DFT results

| Compound | Space group | System | Method | Remark | Result |
|---|---|---|---|---|---|
| monoclinic Bi₂RbAgS₄ | C2, monoclinic | - | optB86b-vdW | doubtful: it includes the strain energy of another functional's geometry | ΔHf -0.51 eV atom⁻¹ |
| monoclinic Sn₂ZrS₄Se₂ | Cm, monoclinic | - | r²SCAN+D3(BJ) | - | ΔHf -0.92 eV atom⁻¹ |
| rhombohedral GaIn₃Sb₄ | R3̄m, rhombohedral | - | AM05 | - | density of states N(E) averaged over approximately EF ± 0.2 eV 0.631 states/eV per atom |
| monoclinic Ru₂BaS₄O₂ | C2, monoclinic | on the lattice of CaRu2S4O2 | PBEsol | without LO-TO splitting | highest Γ-point phonon frequency 601 cm-1 |
| trigonal TiHfS₄ | P3̄m1, trigonal | - | HSE06+D3(BJ) | - | computed energy band gap 1.11 eV |
| hexagonal Fe₃Ir₃CrV | P6̄m2, hexagonal | - | PBEsol | doubtful | density of states N(E) averaged over approximately EF ± 0.2 eV 0.895 states/eV per atom; G_Hill 176.4 GPa; Hill-averaged Young's modulus 434.4 GPa; elastic modulus C11 539.8 GPa; elastic modulus C12 174.9 GPa; elastic modulus C13 125.8 GPa |
| hexagonal PdBaO₃ | P6₃mc, hexagonal | - | GW (G0W0 from r²SCAN) | - | computed energy band gap 3.26 eV |
| tetragonal Cu₂CaSiAs | I4mm, tetragonal | - | PBEsol | - | resistivity–mean free path product in the basal plane 17.32 10⁻¹⁶ Ω m²; (ρλ)_c 22.56 10⁻¹⁶ Ω m²; ν (Hill average) 0.253; longitudinal wave speed cL in a polycrystal 5.529 km/s; transverse acoustic velocity vT in polycrystalline form 3.179 km/s; Debye temperature from elastic constants 414.4 K |